MACE-MPA-0 (machine-learned potential) predicts that La2OTeS (Ima2) has a shear sound speed (polycrystalline) of 1.690 km s⁻¹ and an elastic Debye temperature θ_D of 193.1 K.

r2SCAN-L gives Pb2ZrNbO6 (R3m) a calculated band gap E_g of 0.00 eV.

In the lab, unstrained AgGaS2 (I-42d) shows a band gap of 2.7 eV (300 K, thermal gap). DD-r2SCANH predicts that chalcopyrite silver thiogallate (-3% equibiaxial strain in (001)) has a calculated band gap E_g of 2.60 eV.

HSE06 gives TaNiCo4 (F-43m) a volume of 12.3 Å^3/atom.